Q: What does HSE06 give for In2K3Br5 in #139 ((100) plane strained biaxially by -3.6%, remaining dimensions unchanged)?
A: The calculated band gap is 1.95 eV.

Q: What does r2SCAN give for La4InGa3O12 in P-1?
A: The calculated band gap is 4.10 eV.

Task: estimate the EV93 result for CsBrF6 in #166.
Answer: calculated band gap 3.89 eV

Q: What does GW (G₀W₀@r2SCAN) give for LiBa4Nb3O12 in Im-3m?
A: The calculated band gap is 4.15 eV.

Q: What does HSE06+D3(BJ) give for Sn3Pt2Te10 in P-3m1?
A: The calculated band gap is 0.00 eV.

Task: estimate the MN15-L result for RhMo2S2Se4 in #156.
Answer: calculated band gap 0.00 eV

Task: estimate the HSE06 result for Cs3H2F in #139.
Answer: calculated band gap 3.64 eV

Q: What does GW (G₀W₀@r2SCAN) give for C8H6CrO4 in P-1?
A: The calculated band gap is 4.78 eV.

Q: What does PBEsol+D3(BJ) give for C16H22S8 in #2?
A: The calculated band gap is 0.86 eV.

Task: estimate the MN15-L result for HfSiGe2O8 in #12.
Answer: calculated band gap 3.65 eV

Task: estimate the HSE06+D3 result for C12H18Cd2Cl4N6Te2 in #2.
Answer: calculated band gap 2.82 eV

Task: estimate the rev-vdW-DF2 result for SO2 in Aea2.
Answer: calculated band gap 2.52 eV